Q: What does DFT-HSE06 give for the (P_Si–V_C) defect complex in 4H-silicon carbide (space group P63mc, no. 186)?
A: The spin magnetic moment in the +3 charge state is 0 Bohr magnetons, the spin magnetic moment in the +2 charge state is 1 Bohr magnetons, the spin magnetic moment in the +1 charge state is 0 Bohr magnetons, the spin magnetic moment in the 0 charge state is 1 Bohr magnetons and the spin magnetic moment in the -1 charge state is 0 Bohr magnetons.

Task: estimate the DFT-r2SCAN result for the (100) surface plane of Heusler Cu2TiIn (top layer half a plane of Cu, then TiIn).
Answer: average surface stress (f_xx + f_yy)/2 (positive in tension) 1.7 N/m

Q: What does DFT-r2SCAN give for the (01-12) surface plane of SnVO2 (tin vanadium oxide) (space group R-3m, no. 166) (top layer O, then SnV)?
A: The E_vac − E_F is 3.8 eV.

Q: What does r²SCAN with HSE06 band edges give for Al_Ge in Ca3Ge4 (calcium germanide) (space group P63/m, no. 176) (Wyckoff position 6h (0.37, 0.06, 0.25))?
A: The number of unpaired spins in charge state 0 is 1 and the number of unpaired spins in charge state -1 is 0.00.